Computed values

| Crystal | Symmetry | Functional | Isotropic aggregate VS [km s⁻¹] | Debye temperature derived from elastic moduli [K] |
|---|---|---|---|---|
| TlGaAl3As5 | Imm2 | PBEsol | 2.640 | 303.0 |